First-principles data

Task: estimate the PBEsol result for an α-In2Se3-type monolayer of Al2Se2Te (Se-Al-Te-Al-Se from the bottom) (uniform polarization reversal at fixed lattice) (remark: not checked against measurements; the gap closes away from the polar form, so it's sensitive to the k-mesh).
Answer: switching barrier 28.71 meV per 5-atom cell

Task: estimate the harmonic transition-state theory on RPBE//rev-vdW-DF2 result for the reaction MoO2Cl2* + B* → MoO2Cl* + BCl* on Mo(321) precovered with 16.2 B per nm² (1.11 nm² cell) (remark: it may split as it lands; the barrier may be far too high, as the path may not begin at the reactant's lowest pose; the surface itself rearranges; the layer rearranges into a higher form than its reference, and a lower one may exist; the search may have missed a lower arrangement of the layer; may be too fast, as any rise to the separated fragments isn't counted).
Answer: common logarithm of the rate constant of the forward reaction in s⁻¹ per site, at 200 °C and unit coverages -1.6, common logarithm of the rate constant of the forward reaction in s⁻¹ per site, at 300 °C and unit coverages 0.9 and common logarithm of the rate constant of the forward reaction in s⁻¹ per site, at 400 °C and unit coverages 2.7

Q: What does r2SCAN molecular dynamics give for one impact of a neutral 50 eV Ar atom on substrate-free graphene (normal incidence, impact parameters 0.76 and 0.86 Å to two top-layer C atoms, slab at 0 K, depth measured from the topmost host atom, positive inward) (remark: one trajectory, not a mean)?
A: The ΔPE at 195.2 fs is 26.87 eV and the ΔPE at 236.6 fs is 22.36 eV.

Q: What does r2SCAN give for zinc blende GaN with Be on 4.17% of the cation sites and Sn on 4.17% of the cation sites (stress-free, one quasi-random Ga44Be2Sn2N48 cell) (remark: not checked against measurements)?
A: The unit-cell parameter a is 4.498 Å.

Q: What does HSE06 give for tin replacing hafnium neighboring a lithium interstitial in monoclinic hafnium oxide (charge 0, spin 1/2, about C1 symmetry, nucleus: O with 1 Li at 2.07 Å, 3 Hf at 2.17 to 2.20 Å and 1 Sn at 2.45 Å, 2.45 Å from the atom with the most spin) (remark: this charge is never the stable one)?
A: The p-projected spin magnetization within the atom's PAW sphere is 0.055 electrons.

Q: What does ωB97M-V/SMD//B3LYP-D4 with no outer waters give for the [Au(C5H7O2)(OH)(H2O)2]⁺ cation in water (square planar, singlet, ligand bound by 1 C; ligand, in any protonation state: acetylacetonate)?
A: The highest occupied orbital eigenvalue εH is -10.208 eV, the LUMO level (possibly a diffuse orbital) is -1.244 eV, the Gibbs energy of solvation in a continuum solvent is -331.4 kJ/mol and the μ (center-of-mass origin) is 7.95 D.

Task: estimate the PBEsol on HSE06 geometries result for rhenium replacing magnesium in B1 magnesium oxide (charge +3, spin 1, about D4h symmetry, nucleus: O with 1 Re at 2.02 Å and 5 Mg at 2.16 to 2.26 Å, 2.02 Å from the atom with the most spin, mean of 2 alike).
Answer: isotropic part of the ¹⁷O hyperfine tensor -1.30 MHz, axial component of the ¹⁷O hyperfine tensor, (A∥ − A_iso)/2 5.14 MHz, ¹⁷O NQCC -3.16 MHz and net unpaired spin inside the atomic Voronoi polyhedron 0.134 electrons

Task: estimate the PBEsol result for interstitial B at the coincidence interface of Si-terminated CoSi2(111) with β-Si3N4(0001) (one impurity atom per 0.49 nm², near-coincidence match of 4:1 surface cells, in-plane rotation 0°, misfit accommodated by straining Si3N4 -1.2% and -1.2%) (remark: the same calculation in r2SCAN missed its lab check; an idealized interface, with no sites tried inside the Si3N4; it's nearly two separate defects in one place; depends on the coverage, as the cell is narrow; the fracture surfaces are metastable; holds only for this coverage, as the guest rebuilds the face; includes a transfer of charge that parted faces wouldn't have).
Answer: Rice-Wang strengthening energy per solute atom (positive = strengthening, negative = embrittling), solute remaining on the Si3N4 surface -1.97 eV

Task: estimate the RPBE//r2SCAN+rVV10 result for the etch reaction CuCl2(s) + Hdmae(g) → CuCl(dmae)(g) + HCl(g) (dmae = 2-dimethylaminoethoxide) of bulk CuCl2 (C2/m) (remark: only r2SCAN+rVV10 has a lab check's verdict).
Answer: overall energy of reaction per atom etched 0.67 eV

Task: estimate the ωB97M-V/SMD//B3LYP-D4 result for the fourth transition state in the aqueous cleavage of the Si-Si bond of Si(OH)3-SiF3 (a cluster model of silicon) by OH⁻ (3 further explicit waters, etchant at 1 mol/L, associative path; at this point: Si-O forms and 2 H transfers).
Answer: IAO charge on the central Si atom 1.89 e and IAO partial charge of the leaving silicon atom 1.27 e

Task: estimate the LAK on r2SCAN geometries result for C-doped AlP (F-43m, 3.8×10²⁰ cm⁻³, 1.56% of P sites substituted) (periodic dopants in the neutral charge state, lattice vectors of the r2SCAN-relaxed undoped host, spin-orbit effects omitted) (remark: not checked against measurements).
Answer: energy difference between the valence band edge and the Fermi level (Ev − EF) 0.076 eV and depth of the Fermi level below the CBM 2.464 eV

Task: estimate the HSE06 result for Al on In's site next to Ga on In's site in bixbyite In2O3 (Ia-3) (charge +1, spin 1/2, on the In site with 6 O at a mean 2.18 Å and the In site with 6 O at a mean 2.19 Å, about C1 symmetry, nucleus: O with 1 Al at 1.96 Å and 2 In at 2.22 to 2.35 Å, with the most spin).
Answer: isotropic part of the ¹⁷O hyperfine tensor -48.9 MHz, axial component of the ¹⁷O hyperfine tensor, (A∥ − A_iso)/2 -122 MHz, ¹⁷O NQCC -12.9 MHz, quadrupole asymmetry parameter 0.13, net unpaired spin inside the atomic Voronoi polyhedron 0.807 electrons and integrated s spin density inside the atomic PAW sphere 0.012 electrons

Task: estimate the harmonic transition-state theory on rev-vdW-DF2 result for H2O* dissociation to OH* and H* on the Ir(211) surface with 1.6 preadsorbed EtCp ligands per nm² (periodic surface cell of 1.82 square nanometres) (remark: this method missed its lab check on clean surfaces' barriers).
Answer: log10 of the forward rate constant in s⁻¹ at 200 °C 9.0, log10 of the forward rate constant in s⁻¹ at 300 °C 9.7, log10 of the forward rate constant in s⁻¹ at 400 °C 10.1 and log₁₀(k_−1/s⁻¹), reverse step, per site with θ = 1 for each reacting adsorbate, T = 300 °C 3.0

Q: What does r2SCAN with half a core hole give for an O atom (neighbours Ga at 1.84 Å (which has 4 O), Zn at 1.85 Å (3 O), Zn at 1.90 Å (3 O); 2.82 Å from the defect) at an O vacancy (charge 0; the missing O was bonded to 1 In and 3 Zn; nearest metals Zn at 1.8 Å, In at 1.9 Å, Zn at 2.3 Å and Zn at 2.7 Å) in amorphous InGaZnO4 with a low mass density of 5.24 g cm⁻³ (broadened by 1 eV, energy scale aligned to the experimental peak of ZnO) (remark: not checked against measurements; a learned potential made the glass)?
A: The cross section at the 1st of 4 maxima in the O K-edge NEXAFS spectrum is 1.08 Mb, the X-ray absorption cross-section σ at the 2nd of 4 O K-edge peaks is 0.69 Mb, the O K-edge absorption cross section at the 3rd of 4 peaks is 0.66 Mb and the photoabsorption cross-section σ at O K-edge peak 4 of 4 is 0.47 Mb.

Q: What does r2SCAN give for a freestanding (110) thin film (t = 2.27 nm) of molybdenum disilicide (MoSi2) (#139) (conduction along [1-1-1] at 300 K, 10 atomic planes thick) (remark: not checked against measurements)?
A: The ballistic conductance per unit width is 7.09 G₀/nm, the ballistic conductance normalised to cross-sectional area is 0.242 ×10¹⁵ S/m², the (G_bal/A)/(G_bal/A)_bulk is 1.79 and the electrical conductivity normalized to the bulk value for the same constant relaxation time is 1.04.

Task: estimate the PBEsol result for the band of the symmetric Ge-H stretch of GeH3 bonded to Si (2 modes per cell) at the reacting site after the step Ge2H6(g) → GeH3* + GeH3* (at two neighbouring top atoms (bare Si and bare Si)) on H/Si(111) (H-capped everywhere but the reacting site) (slab model with a cell area of 1.2 nm²) (remark: the product may have lower forms).
Answer: mean bond length ⟨r⟩ of the stretching bonds 1.537 Å

Task: estimate the HSE06 result for V_O with added N near the a-HfO2/a-InGa3Zn2O8 interface (within non-crystalline HfO2, 0.1 Å from interface no. 2) (remark: one site in one model; shallow levels aren't counted; the passivant doesn't stay bonded at the defect; the defect moves or rebonds away from this site; includes a wider rearrangement of the stack; a more oxidized form may be more stable; its depth differs with its charge).
Answer: thermodynamically stable charge state with EF at the valence band maximum of amorphous InGa3Zn2O8 5 e

Q: What does PBEsol ΔSCF on r2SCAN+rVV10 geometries give for a Cl atom (in Cl3Mo; bonded to Mo; accepting an H bond from O; one of 3 alike) of the adsorbed product of the step O-H* + O-MoCl4* → (O)2MoCl3* + HCl (earlier: MoCl5 binds at O-H and loses Cl as HCl) on a-SiO2 with OH coverage of 4.1 nm⁻² (at a coverage of 0.69/nm²) (remark: its lab check passed, but had no case like this; one small patch, and a learned potential made the glass; the surface is metastable, as it has a lower form; the product may have lower forms)?
A: The Cl 2p3/2 binding energy (referenced to the vacuum level of the adsorbate-free surface, calibrated to one measured line) is 204.88 eV.

Task: estimate the PBEsol (partly with r2SCAN force constants) + T-matrix result for a zinc interstitial in α-alumina (#167) (defect charge of +2) (remark: not checked against measurements; the defect's scattering is probably a little low; a charged defect's resonance can depend on the cell's size).
Answer: lowest-lying phonon scattering resonance frequency, phase-shift derived, sharp or broad 4.2 THz

Task: estimate the HSE06 on r2SCAN geometries result for an In atom (bonded to 6 O; to 5 O without the defect; 1.99 Å from the defect) at an O vacancy (charge +2; the missing O was bonded to 2 In and 1 Ga; nearest metals In at 2.0 Å, Ga at 2.1 Å, In at 2.7 Å, Zn at 3.1 Å and Ga at 3.1 Å) in amorphous In-Ga-Zn-O (In:Ga:Zn = 4:1:1) (remark: such values missed their lab check, which had only other elements; a learned potential made the glass).
Answer: indium-115 quadrupolar coupling C_Q 153 MHz

Q: What does r2SCAN+rVV10 give for an N atom (in a molecule with no bond to the surface; bonded to C and Mo; one of 2 alike) of intact adsorbed Mo(NtBu)2(NMe2)2 on β-Si3N4 (0001) with surface densities of 6.0 nm⁻² for NH2 and 6.0 nm⁻² for NH (at a coverage of 0.67/nm²)?
A: The bonded N–C distance is 1.44 Å, the bonded N–Mo distance is 1.75 Å and the height along the surface normal, measured from the adsorbate-free slab's topmost heavy atom is 5.5 Å.

Task: estimate the HSE06 result for interstitial O atom in the vicinity of the a-HfO2/a-SiO2 interface (depth of 3.4 Å in amorphous HfO2 from interface 2, 2 O neighbor(s) in charge state +2, 4 Hf neighbor(s) in charge state -2) (remark: one site in one model; a metastable level; the glass itself may hold the carrier; its depth differs with its charge; this method missed its lab check; includes rebonding).
Answer: vertical defect level above the valence band edge of amorphous HfO2, charge state +1 to 0 2.74 eV, reorganization energy in the final charge state, q = +1 → 0 2.64 eV and ΔQ (+1/0) 15.8 amu^½ Å

Task: estimate the BEEF-vdW on rescaled rev-vdW-DF2 geometries result for the TiN(100) surface with one Ti atom 4.2 Å below it replaced by Nb (remark: the same calculation in rev-vdW-DF2 missed its lab check on pure metals; run without spin, though it may be magnetic).
Answer: reaction energy ΔE for host + Nb(s) → Nb-substituted host + Ti(s) 1.50 eV

Q: What does ωB97M-V//ωB97X-D3(BJ) give for the gas-phase dissociation Pt(MeCp)HMe2⁻ (rearranged) → Pt(MeCp)HMe⁻ + CH3 (remark: not checked against measurements)?
A: The fragmentation energy at 0 K is 0.87 eV.